DFT results

Formula  Symmetry  Theory  Remark  Result
Na$_{4}$Ta$_{3}$SbO$_{12}$  P$\bar{1}$  PBE  -  mean distance from Sb to its 6 nearest neighbours 2.003 Å
Ge$_{4}$BiSb$_{3}$Te$_{10}$  Pm  r²SCAN  doubtful: the k-mesh, or the interpolation on it, may be too coarse  mean distance from Sb to its 6 nearest neighbours 3.100 Å; mean distance from Bi to its 6 nearest neighbours 3.170 Å